| Crystal | Symmetry | System | Method | Result |
|---|---|---|---|---|
| Cr2O4F | C2/c, #15 | gap: HSE06, wavelength: 193, thickness: 500 | r²SCAN with independent particles and HSE06's gap | spread in the absorption edge across light polarizations 0.22 eV; absorption coefficient at 193 nm 77.13 per μm; theoretical maximum solar cell efficiency for a film 500 nm thick 3.7 %; IPA optical dielectric constant 5.00; constringence 9.4 |
| CdSrO2 | I41/amd, #141 | - | r2SCAN | ΔHf -2.11 eV per atom |